Sr2PdCu (space group R3m) was studied in r²SCAN+rVV10, where its enthalpy of formation equals -0.31 eV per atom. Within r²SCAN+rVV10, RbHg3Cl7 (space group C2/m, #12) is found to have an enthalpy of formation of -1.11 eV per atom. Within r2SCAN meta-GGA, ZrRhP (space group Pnma, #62) is found to have an enthalpy of formation of -1.40 eV per atom. Within r²SCAN+rVV10, PtTe2Se2 (space group C2/m, #12) is found to have an enthalpy of formation of -0.17 eV per atom. A configurationally random alloy of V0.733Ta0.267B (space group Cmcm, #63) was studied in r2SCAN meta-GGA, where its enthalpy of formation equals -0.86 eV per atom. A configurationally random alloy of Zr0.75Hf0.25O2 (space group P2_1/c, #14) was studied in r2SCAN meta-GGA, where its enthalpy of formation equals -3.76 eV per atom. A random alloy of MgTa0.714Bi1.286O6 (space group P42/mnm) was studied in r2SCAN meta-GGA, where its enthalpy of formation equals -2.00 eV per atom. A configurationally random alloy of SrIn0.5Y1.5O4 (space group Pnma, #62) was studied in r2SCAN meta-GGA, where its enthalpy of formation equals -3.27 eV per atom. EuCl2·2H2O (space group C2/c, #15) was studied in r²SCAN+rVV10, where its enthalpy of formation equals -1.68 eV per atom. Within r²SCAN+rVV10, a configurationally random alloy of Mg0.889Zn0.111Se (space group F-43m, #216) is found to have an enthalpy of formation of -1.38 eV per atom. Within r²SCAN+rVV10, Ge8Te7Se (space group R3m, #160) is found to have an enthalpy of formation of -0.05 eV per atom. BaSrPdCu (space group R3m, #160) was studied in r²SCAN+rVV10, where its enthalpy of formation equals -0.30 eV per atom. epsilon-Bi2O3 was studied in r2SCAN meta-GGA, where its enthalpy of formation equals -1.28 eV per atom. As measured, Bi2O3 (P21/c) has a formation enthalpy of -584 kJ/mol, or -1.21 eV/atom. Within r²SCAN+rVV10, KCl5 (space group Cm, #8) is found to have an enthalpy of formation of -0.89 eV per atom. A random alloy of SnS0.75Se0.25 (space group Pnma) was studied in r²SCAN+rVV10, where its enthalpy of formation equals -0.51 eV per atom. A configurationally random alloy of Zn0.875Pt0.125O (space group P6_3mc, #186) was studied in r2SCAN meta-GGA (remark: The cell didn't keep the structure that is given, since its atoms moved up to 1.1 Å from their sites, so its values are those of a distorted form), where its enthalpy of formation equals -1.36 eV per atom. A configurationally random alloy of Zr5Si0.75Ir2.25 (space group P6_3/mcm, #193) was studied in r2SCAN meta-GGA, where its enthalpy of formation equals -0.78 eV per atom. Gd3Al5O12 (space group Ia-3d) was studied in r2SCAN meta-GGA, where its enthalpy of formation equals -3.52 eV per atom. Within r²SCAN+rVV10, a configurationally random alloy of MoSe1.5S0.5 (space group P6_3/mmc, #194) is found to have an enthalpy of formation of -0.81 eV per atom. A configurationally random alloy of In6W0.25Te0.75O12 (space group R-3, #148) was studied in r2SCAN meta-GGA, where its enthalpy of formation equals -1.77 eV per atom. A configurationally random alloy of Cu0.875Ag0.125AlS2 (space group I-42d, #122) was studied in r2SCAN meta-GGA, where its enthalpy of formation equals -0.96 eV per atom. A configurationally random alloy of Al0.25Ga0.75N (space group P6_3mc, #186) was studied in r2SCAN meta-GGA, where its enthalpy of formation equals -0.90 eV per atom. A configurationally random alloy of Ag0.5Hf0.5 (space group P6_3/mmc, #194) was studied in r2SCAN meta-GGA, where its enthalpy of formation equals 0.12 eV per atom. Within r2SCAN meta-GGA, La4Ti3O12 (space group R-3, #148) is found to have an enthalpy of formation of -3.65 eV per atom.